Computed values

Task: estimate the PET-OMat-S (machine-learned potential) result for Co2Pd2Ni (R3m).
Answer: bulk modulus 184 GPa